MgGePAs (R3m) / r²SCAN / N(E) within ~0.2 eV of E$_{F}$: 0.286 states/eV per atom
Ta3Ga2 (P4/mbm), +2% biaxial strain in the (110) plane, other dimensions held / PBE / N(E) within ~0.2 eV of E$_{F}$: 0.351 states/eV per atom / energy difference ΔE with respect to the unstrained lattice: 16.51 meV/atom / direction-averaged in-plane stress σ$_{ip}$ (positive for tension): 7.713 GPa
CsCl-type cobalt aluminide, +2% (001) biaxial strain, out-of-plane dimension fixed / PBEsol / N(E) within ~0.2 eV of E$_{F}$: 0.461 states/eV per atom / Fermi velocity averaged over the Fermi surface: 2.722 10⁵ m/s / energy difference ΔE with respect to the unstrained lattice: 12.08 meV/atom / direction-averaged in-plane stress σ$_{ip}$ (positive for tension): 7.978 GPa
ZrTaSi$_{2}$ (P2$_{1}$/m), under uniaxial strain of -0.8% in the [001] direction / PBEsol / N(E) within ~0.2 eV of E$_{F}$: 0.457 states/eV per atom / energy difference ΔE with respect to the unstrained lattice: 0.620 meV/atom / stress along the uniaxial loading direction (positive for tension): -1.567 GPa
Li2NiIn (F-43m), +1.2% biaxial strain in the (111) plane / LDA / N(E) within ~0.2 eV of E$_{F}$: 0.452 states/eV per atom / Fermi velocity averaged over the Fermi surface: 6.898 10⁵ m/s / energy difference ΔE with respect to the unstrained lattice: 2.224 meV/atom / direction-averaged in-plane stress σ$_{ip}$ (positive for tension): 1.985 GPa
C15 ZrZn$_{2}$ / LDA / N(E) within ~0.2 eV of E$_{F}$: 1.204 states/eV per atom
CuSe (P4/nmm) / PBE+D3(BJ) / N(E) within ~0.2 eV of E$_{F}$: 0.680 states/eV per atom / Fermi velocity averaged over the Fermi surface: 4.740 10⁵ m/s / total energy with respect to the P63/mmc structure: 23.83 meV/atom
platinum silicide (Pnma), in the NiSi lattice / PBEsol / N(E) within ~0.2 eV of E$_{F}$: 0.195 states/eV per atom